## tetragonal (P42/nmc) Hf₀.₅Zr₀.₅O₂ doped with Sn on 6.25% of the cation sites, plus uncompensated vacancies on 1.56% of the O sites, no applied stress, one SQS realization with cell contents Hf₁₅Zr₁₅Sn₂O₆₃
r²SCAN+rVV10 results
mean BEC of Sn: 3.80 e
mean BEC of Hf: 5.30 e
mean BEC of Zr: 5.39 e
mean BEC of O: -2.67 e

## Sn-alloyed polar Pca2₁ Hf₀.₅Zr₀.₅O₂ with Sn on 6.25% of cation sites, (001)-oriented film at +2% biaxial strain, single Hf₁₅Zr₁₅Sn₂O₆₄ special quasirandom structure
r²SCAN+rVV10 results
mean BEC of Sn: 4.50 e
mean BEC of Hf: 5.23 e
mean BEC of Zr: 5.31 e
mean BEC of O: -2.61 e

## tetragonal (P42/nmc) HfO₂ doped with Sn on 3.12% of the cation sites, plus uncompensated vacancies on 1.56% of the O sites, no applied stress, one SQS realization with cell contents Hf₃₁SnO₆₃
r²SCAN+rVV10 results
remark: the cell is held, and may deform if free
mean BEC of Sn: 3.15 e
mean BEC of Hf: 5.27 e
mean BEC of O: -2.64 e